r²SCAN run on HfNb2C (space group Cmmm, orthorhombic) finished: density = 9.709 g/cm³, mean distance to the nearest neighbour = 2.210 Å, lattice constant a = 4.744 Å, lattice constant b = 8.755 Å, lattice constant c = 3.099 Å, mean distance from the Nb site to its 2 nearest neighbours = 2.156 Å
r²SCAN run on Ca2CuN2 (space group C2/m, monoclinic) finished: density = 3.652 g/cm³, mean distance to the nearest neighbour = 2.053 Å, lattice constant a = 10.82 Å, lattice constant b = 4.923 Å, lattice constant c = 6.887 Å, β of the conventional cell = 121.6 °
r²SCAN run on HgInPS (space group R3m, rhombohedral) finished: density = 6.078 g/cm³, mean distance to the nearest neighbour = 2.490 Å, lattice constant a = 4.174 Å, lattice constant c = 20.56 Å, mean distance from the S site to its 4 nearest neighbours = 2.605 Å
PBEsol run on FeRh (space group Pmma, orthorhombic) (remark: not the ground state) finished: density = 10.87 g/cm³, mean distance to the nearest neighbour = 2.531 Å, lattice constant a = 4.136 Å, lattice constant b = 2.628 Å, lattice constant c = 4.461 Å, mean distance from the Fe site to its 12 nearest neighbours = 2.573 Å